Calculated properties

| Crystal | Space group | Method | Volume [Å³ per atom] |
|---|---|---|---|
| orthorhombic Co₂FeMnNi₄ | Pmm2, orthorhombic | PBE | 11.2 |